formula & symmetry & theory & DOS within ~0.2 eV of E$_{F}$ [states/eV per atom] \\
\hline
Zr2Co2Sn & Cmmm & v2-sregTM & 0.794 \\